{"formula": "wurtzite GaN", "sg": "P63mc", "case": "In on Ga's site next to interstitial F, charge -1", "xc": "r²SCAN", "remark": "such values missed their lab check, which had only other elements", "mean initial-state Ga 2p binding energy shift of 2 atoms at 2.3 Å from the defect centre, relative to the pristine crystal [eV]": -0.59, "mean initial-state Ga 2p binding energy shift of 2 atoms at 2.6 Å from the defect centre, relative to the pristine crystal [eV]": -0.38, "Ga 2p XPS binding energy shift from the pristine host (initial-state approximation, one atom 3.2 Å away from the defect center) [eV]": -0.54, "Ga 2p XPS binding energy shift from the pristine host (initial-state approximation, one atom 3.9 Å away from the defect center) [eV]": -0.29}
{"formula": "beta-Ga2O3", "case": "complex formed by an Al dopant on a Ga site and a Sn dopant on a Ga site (Al_{Ga}–Sn_{Ga}), +1 charge state, on the gallium site with 6 oxygen neighbors between 1.94 and 2.07 Å", "xc": "r²SCAN", "remark": "such values missed their lab check, which had only other elements", "Ga 2p XPS binding energy shift from the pristine host (initial-state approximation, one atom 2.7 Å away from the defect center) [eV]": 0.48, "Ga 2p XPS binding energy shift from the pristine host (initial-state approximation, one atom 4.0 Å away from the defect center) [eV]": 0.28, "Ga 2p XPS binding energy shift from the pristine host (initial-state approximation, one atom 4.2 Å away from the defect center) [eV]": 0.46, "Ga 2p XPS binding energy shift from the pristine host (initial-state approximation, one atom 4.5 Å away from the defect center) [eV]": 0.26, "Ga 2p XPS binding energy shift from the pristine host (initial-state approximation, one atom 4.7 Å away from the defect center) [eV]": 0.45}